Simulation summary

Q: What does r2SCAN+rVV10 give for the reaction Ni(CO)4 → Ni(CO)3* + CO (neutral ligand's displacement) on α-cristobalite SiO2(101) with 4.9 single silanols per nm² (1.63 nm² cell) (remark: not checked against measurements)?
A: The E$_{a}$ (relative to the adsorbed state) is 1.30 eV, the apparent activation energy (TS relative to the separated reactants) is 0.80 eV, the ΔE‡_rev (adsorbed products) is 0.14 eV and the energetic span of the reaction path, desorption included (largest rise from any state to a later one) is 1.36 eV.

Q: What does HSE06-D3(BJ)//r2SCAN+rVV10 give for the reaction I* + H* → HI(g) (recombinative desorption) at two bonded surface atoms (Ge-I and Ge-H) on Ge(110) surface with all other surface sites capped by H (1.36 nm² slab cell) (remark: r2SCAN+rVV10 missed its lab check on barriers)?
A: The forward reaction barrier, E$_{a}$,fwd is 2.02 eV, the ΔE‡_rev (adsorbed products) is 0.02 eV and the energetic span of the reaction path, desorption included (largest rise from any state to a later one) is 2.52 eV.

Q: What does rev-vdW-DF2//r2SCAN+rVV10 give for the etch step (*Ge)(*Si)GeCl2 + H(g) → (*Si)GeHCl2 + *Ge• (H• breaking the Ge-Ge back bond; once the site has reacted with 1 Cl2) on Si0.5Ge0.5(100)-(2×1), with one Cl on each dimer atom (at a site with one Ge that starts bonded to Cl at 2.18, Cl at 2.27, Si at 2.44 and Ge at 2.52 Å, whose 2.52 Å bond breaks, 1.22 nm² cell) (remark: r2SCAN+rVV10 missed its lab check on barriers; includes the strain of a crowded layer; one random arrangement of the alloy; other bonds change too; semilocal DFT tends to lower or remove radicals' barriers; the saddle may be that of another motion)?
A: The forward barrier from the adsorbed state is 0.06 eV, the E(TS) − E(separated reactants) is -0.01 eV, the back-reaction barrier is 1.76 eV and the overall energy barrier (largest rise from any state to a later one) is 0.06 eV.

Task: estimate the RPBE//r2SCAN+rVV10 result for the reaction GaCl3(g) + NH2* → NH(GaCl2)* + HCl(g) (exchange with a surface group; the two bonds swap partners) at a surface Al atom on H-precovered AlN(0001), reaction site excepted (θ_H = 0.75 ML, neighbouring Al site occupied by H, cell area 1.00 nm²) (remark: not checked against measurements; a higher saddle may lie on the way; a lower path may exist; no saddle was found; the surface rearranged as it relaxed).
Answer: E$_{a}$ (relative to the path's starting point) 2.35 eV